## wurtzite GaN with 8.33% In on the cation sublattice, (0001)-oriented film at +2% biaxial strain, single Ga44In4N48 special quasirandom structure
r2SCAN meta-GGA results
remark: not checked against measurements
thickness-mode electromechanical coupling coefficient kt²: 3.0 %

## (001) facet of CuCl2, reaction Cu* + 2 Cl* + 2 HI(g) → Cu vacancy + CuI2(g) + 2 HCl(g) at a top Cu atom (originally bonded to 4 Cl), simulation cell with a 1.67 nm² cross-section parallel to the surface
RPBE//r²SCAN+rVV10 results
remark: r2SCAN+rVV10 missed its lab check on which materials etch; a lower magnetic state may exist; its electronic state is in doubt
overall reaction energy, normalised to the number of atoms removed: 0.39 eV

## hydroxylated α-cristobalite SiO2(101) with 4.9 single silanols per nm², reaction O-MoCl4* + HCOOH → O-MoCl3(O2CH)* + HCl (co-reactant's ligand exchange; following O-H* + MoCl5 → O-MoCl4* + HCl; the grafted Mo is bonded to one O of the surface), cell cross-section 1.63 nm² parallel to the surface
HSE06-D3(BJ)//r²SCAN+rVV10 results
remark: not checked against measurements; includes a rearrangement after desorption
ΔE_des of the gaseous product: 0.12 eV

## I-precovered Mo(110) (5.3 I per nm²) with adsorbed MoBr4, 1.12 nm² of surface per periodic cell
RPBE//rev-vdW-DF2 results
remark: the same calculation in rev-vdW-DF2 missed its lab check on clean surfaces; the layer rearranges into a higher form than its reference, and a lower one may exist
energy of adsorption (negative = exothermic): -0.43 eV

## a free-standing (111) film of 5 cation layers cut from polar orthorhombic (Pca21) HfO2, polar axis c, with 1 H2O taken up on each face and 1 × (H⁺ taken off on the positive face and H⁺ added on the negative face) per 45 Å² cell
r²SCAN+rVV10 results
remark: not checked against measurements
mean bond length of oxygen with 3 cation neighbours on the negatively polarised face: 2.13 angstrom
average net Bader charge of O with 3 cation neighbors at the P− surface: -1.33 e
mean bond length of oxygen with 4 cation neighbours on the negatively polarised face: 2.17 angstrom
average net Bader charge of O with 4 cation neighbors at the P− surface: -1.34 e
mean bond distance to the cation for 1-coordinate OH on the negatively polarised face: 2.07 angstrom
average Bader charge q_B of OH attached to 1 cation on the negatively polarised face: -0.68 e

## the 180° domain wall on (10-10) in wurtzite Ga0.935Sc0.065N, the zigzag inversion boundary IDB*, one random arrangement of 216 sites
r²SCAN+rVV10 results
monodomain lattice parameter a: 3.198 angstrom
c-axis length of the single-domain crystal: 5.188 angstrom

## reaction Pt(acac)2* → Pt(acac)* + acac* on Si-terminated PtSi(011) (axes b < a < c), acac: acetylacetonate
optB88-vdW//rev-vdW-DF2 results
remark: the same calculation in rev-vdW-DF2 missed its lab check; DFT didn't follow the whole path
reaction barrier measured from the adsorbed reactant: 0.30 eV
apparent activation barrier, referenced to the gas-phase reactant: -2.01 eV

## β-Si3N4(0001) with 6.0 × 10¹⁴ cm⁻² OH and 6.0 × 10¹⁴ cm⁻² NH, tetrakis(dimethylamido)hafnium adsorbed on a full inhibitor layer of bis(dimethylamino)dimethylsilane (bound by SiMe2(NMe2)2 + H* → SiC4H12N* + C2H7N; 2.0 per nm²), supercell area 1.50 nm², p_gas = 10 Pa
transition-state theory on ωB97M-V//r²SCAN+rVV10 results
remark: not checked against measurements; the slab has a lower form; with estimated vibrations
log10 θ_mol,eq (fractional, non-reactive) at 250 °C: -9.9

## amorphous InGaZnO_x (In/Ga/Zn molar ratio 2/1/1), Ga atom (bonded to 4 O; 3.49 Å from the defect) at an O vacancy holding two H (charge 0; as two H on metals; the missing O was bonded to 4 In; nearest metals In at 1.9 Å, In at 2.4 Å, In at 2.6 Å, In at 3.5 Å and In at 3.6 Å)
r2SCAN meta-GGA results
remark: such values missed their lab check; a learned potential made the glass; includes a lasting rearrangement of the glass
C_Q (e²qQ/h) of ⁷¹Ga: -12.7 MHz
electric field gradient asymmetry parameter: 0.82

## amorphous In-Ga oxide (In:Ga = 1:2), O atom (neighbours Ga at 1.88 Å (which has 5 O), Ga at 2.02 Å (6 O), In at 2.17 Å (6 O), In at 2.33 Å (6 O); 2.68 Å from the defect) at an O vacancy (charge +2; the missing O was bonded to 1 In and 2 Ga; nearest metals Ga at 2.1 Å, In at 2.1 Å, Ga at 2.2 Å, Ga at 2.6 Å and Ga at 3.4 Å)
HSE06 ΔSCF on r²SCAN geometries results
remark: not checked against measurements; a learned potential made the glass; includes a lasting rearrangement of the glass; without the cell's charged background, about 0.2 eV higher per unit of positive charge
O 1s binding energy relative to the average for oxygen in the defect-free film: 0.26 eV

## Si(100)-(2×1), with one H on each dimer atom, TiI4 adsorbed, 1.18 nm² cell, gas at 10 Pa
transition-state theory on r²SCAN+rVV10 results
remark: not checked against measurements
log10 θ_mol,eq (fractional, non-reactive) at 250 °C: -10.0

## hydroxylated α-Al2O3(0001) (15.3 bridging OH/nm²), C atom (in C3H8HfN; bonded to 3 H and C) of the adsorbed product of the step O-H* + (O)2Hf(NEtMe)2* → (O)3Hf(NEtMe)* + HNEtMe (earlier: Hf(NEtMe)4 binds at O-H and loses NEtMe as HNEtMe, then the grafted group loses NEtMe as HNEtMe to another O-H), surface concentration Γ = 0.73 nm⁻²
r²SCAN ΔSCF on r²SCAN+rVV10 geometries results
remark: not checked against measurements; the product may have lower forms
C 1s BE shift referenced to C attached to 3 H and one C in TEMAHf vapor: -1.02 eV
initial-state part of the C 1s shift (relative to C bonded to 3 H and C in gaseous Hf(NEtMe)4): -0.39 eV
final-state (screening) part of the C 1s shift (relative to C bonded to 3 H and C in gaseous Hf(NEtMe)4): -0.63 eV

## F on O's site in amorphous InGaZnO4, at an O site originally bonded to Ga at 1.81 Å, Zn at 2.00 Å, In at 2.10 Å, Fermi level at the conduction band minimum, against ½F2 and ½O2
HSE06 (relaxed in HSE06) results
remark: a learned potential made the glass; not checked against measurements; one site in one model; includes a lasting rearrangement of the glass
E_f (q = -1): 0.76 eV

## boron arsenide (BAs) (F-43m, #216), APB on (110), laterally shifted from the ideal geometry, under 2% biaxial tension in the fault plane, 30 Å between periodic faults
HSE06 on r²SCAN geometries results
remark: not checked against measurements
calculated band gap reduction: 0.304 eV
valence band maximum relative to that of the perfect crystal: 0.021 eV
conduction band offset relative to the perfect crystal (positive upward): -0.284 eV
calculated bandgap of the fault-free crystal: 1.686 eV

## aqueous Si-Ge oxidation by CH3CO3H (SiGe cluster model: SiHF2-GeH3), 3 extra explicit H2O, [etchant] = 1 M, multistep oxidation pathway
ωB97M-V/SMD//B3LYP-D4 results
remark: this method missed its lab check; ωB97M-V's barriers for Ge and SiGe are far above those from measured etch rates
effective activation Gibbs energy at 25 °C (maximum rise above the lowest preceding minimum, reactants included): 48.9 kJ mol⁻¹
log10(k_Eyring/s⁻¹) per bond at 25 °C with 1 mol/L etchant: 4.2
log10 of the bimolecular Eyring rate constant per bond (L mol⁻¹ s⁻¹, 25 °C, dilute limit): 4.2

## B–N bond scission in B(OH)2-NHSiH3, a molecular model of SiBN, via acidic hydrolysis with H3O⁺ in water, plus 3 explicit H2O, etchant conc. 1 M, proceeding associatively
r²SCAN-D4/SMD//B3LYP-D4 results
remark: this method missed its lab check
G_rel of the reactant complex (RC) at 25 °C, with the infinitely separated reactants set to zero: 26.2 kJ mol⁻¹
relative Gibbs energy of TS1 (B-O formation, 25 °C, separated reactants taken as zero): 51.2 kJ mol⁻¹
G(first intermediate, adduct) − G(separated reactants) at 25 °C: 19.5 kJ mol⁻¹
G_rel of intermediate 2 (adduct, 25 °C, reference: reactants at infinite separation): 25.0 kJ mol⁻¹
relative Gibbs energy of TS3 (B-N scission, 25 °C, separated reactants = 0): 35.3 kJ mol⁻¹
G(product complex) − G(separated reactants) at 25 °C: -20.3 kJ mol⁻¹

## a Si dangling bond (backed by three Si) near the interface of SiO2 on Si(001) under 1.5% biaxial compression, 0.9 Å into the Si from interface 2
TASK results
remark: one site in one model; the same calculation in HSE06 failed its lab check
effective U for charge state 0: 1.16 eV

## one Ar atom on free-standing monolayer h-BN with a four-atom hole (one N and its three neighbours) whose 6 rim atoms are replaced by O
transition-state theory on rev-vdW-DF2 on r²SCAN+rVV10 geometries results
remark: not checked against measurements; rough, by a factor of ten or more; no tunnelling
log10(rate/s⁻¹) for single-pore barrier crossing from the gas (p = 1 bar, T = 25 °C): -17.4
log10(rate/s⁻¹) for single-pore barrier crossing from the gas (p = 1 bar, T = 400 °C): -4.4

## reaction 1/2 [RhCl(CO)2]2(g) + 1/4 Si2H6(g) → Rh(s) + 1/2 SiCl2(g) + 2 CO(g) + 3/4 H2(g)
rev-vdW-DF2 results
remark: this method missed its lab check, putting depositions too far uphill
electronic reaction energy ΔE_r: 1.47 eV
Δ_rG at 200 °C, p_i = 1 bar for every gas: -0.33 eV
Δ_rG at 300 °C, p_i = 1 bar for every gas: -0.67 eV
Δ_rG at 400 °C, p_i = 1 bar for every gas: -1.00 eV

## 4H-silicon carbide, N_C-Mg_Si associate, 4H polytype, charge -1, Cs symmetry, local vibrational mode: the highest of 2, in a phonon gap
r2SCAN meta-GGA results
remark: its lab check passed, but had no case like this
mode frequency (harmonic): 715 cm-1
harmonic frequency ω with nitrogen-15 substituted for the defect's nitrogen-14 atom: 701 cm-1

## Nb (Im-3m), Ga on Nb's site
LAK + defect scattering theory results
dilute-limit defect resistivity per at.%: 5.20 μΩ cm per at.%

## rhombohedral lanthanum aluminate (R-3c, #167), point defect C_Al
DD-RSH-CAM results
remark: a further charge may be stable; this method missed its lab check
max. stable charge state q: 1 e
lowest stable net charge: -1 e

## charge-compensated Ca-doped tetragonal ZrO2 (P42/nmc) with Ca on 6.25% of cation sites and vacancies on 3.12% of O sites, lattice-matched to the polar phase's (111) plane under -2% biaxial strain, own minimum-energy orientation, cation disorder from a single Zr30Ca2O62 SQS
r²SCAN+rVV10 results
remark: the tetragonal cell is distorted, and is tetragonal only on average
cell volume per cation: 33.51 Å3
σ_∥ (mean in-plane stress, tensile positive): -2.8 GPa

## H adatom layer on NiSi(111) terminated by both Ni and Si atoms, 1.16 nm² of surface per periodic cell
optB88-vdW//rev-vdW-DF2 results
remark: not checked against measurements
mean reaction energy per adsorbate for forming the adlayer from H2(g), at 0.9 nm⁻²: -0.61 eV
mean reaction energy per adsorbate for forming the adlayer from H2(g), at 2.6 nm⁻²: -0.62 eV
mean reaction energy per adsorbate for forming the adlayer from H2(g), at 5.2 nm⁻²: -0.43 eV
mean reaction energy per adsorbate for forming the adlayer from H2(g), at 7.8 nm⁻²: -0.27 eV
mean reaction energy per adsorbate for forming the adlayer from H2(g), at 13.0 nm⁻²: -0.18 eV
mean reaction energy per adsorbate for forming the adlayer from H2(g), at 15.5 nm⁻²: -0.11 eV